Simulation summary

[r2SCAN] Ge₃C₄ (space group R3m): mass per unit volume = 5.301 g/cm^3, nearest-neighbor distance averaged over all atoms = 1.772 Å, lattice parameter along the a axis = 3.019 Å, unit-cell parameter c = 63.34 Å, ⟨dNN⟩ (C site, 4-fold coordination) = 1.804 Å
[GAM] Cd2Sn2AsSb3 (space group C2): GH = 17.86 GPa, aggregate Young's modulus Y (VRH) = 45.20 GPa, ν_VRH = 0.265, longitudinal wave velocity of the polycrystalline aggregate = 3.295 km s⁻¹, polycrystalline transverse sound velocity = 1.862 km s⁻¹, elastic-constant Debye temperature TD = 186.1 K
[r2SCAN] Cu₂BeBr₃Cl (space group Cm): one-third of the trace of the high-frequency dielectric tensor = 3.849, zero-frequency electronic refractive index (directional average) = 1.962
[LDA] SnTlAgF₆ (space group P312) (remark: doubtful: it includes the strain energy of another functional's geometry): E_form = -2.12 eV/atom
[r2SCAN] HgCdC4N4S4 (space group I-4): static dielectric constant ε0 = 6.7
[PBEsol] SnSrRb₂S₄ (space group I4̄2m) (remark: without LO-TO splitting): highest optical phonon frequency at Γ = 322 cm⁻¹
[PBEsol] HfTiTe4 (space group Imm2): density of states within about 0.4 eV of the Fermi energy = 0.617 states/eV per atom, GH = 26.73 GPa, aggregate Young's modulus Y (VRH) = 64.80 GPa, ω_max(Γ) of the simulation cell = 205.0 cm⁻¹, ν_VRH = 0.212, longitudinal wave velocity of the polycrystalline aggregate = 3.164 km s⁻¹
[HSE06] NbKO₃ (space group P4mm) (remark: doubtful: two programs disagree under PBEsol): distance from oxygen to the closest atom in its first coordination shell = 1.816 Å
[HISS] ordered CdS₀.₇₅Se₀.₂₅ (space group I4/mmm): computed Eg = 1.25 eV
[PET-MAD-S 1.6 (machine-learned potential)] LuBa₂PO₆ (space group Fm3̄m) (remark: without LO-TO splitting): highest optical phonon frequency at Γ = 758 cm⁻¹
[r²SCAN+rVV10] HfTi4S10 (space group C2/m), +0.8% biaxial strain in the (001) plane: E_strained − E_unstrained = 0.875 meV per atom, mean biaxial stress (tension positive) = 0.875 GPa
[PET-OMat-S (machine-learned potential)] ordered PbS₀.₈Se₀.₂ (space group C2/m) (remark: without LO-TO splitting): highest optical phonon frequency at Γ = 206 cm⁻¹